First-principles data

[DD-PBE0 on HSE06 geometries] m-hafnia, Sn-W pair (Sn_Hf–W_Hf), charge +1, spin 1/2, about C1 symmetry, nucleus: O with 1 W at 1.97 Å and 2 Hf at 2.10 to 2.17 Å, 1.97 Å from the atom with the most spin: isotropic ¹⁷O hyperfine coupling a = 0.27 MHz, axial ¹⁷O hyperfine coupling b (A∥ = a + 2b) = -5.66 MHz, quadrupole coupling eQVzz/h of ¹⁷O = -2.93 MHz, net spin on the atom (in its Voronoi cell) = 0.037 electrons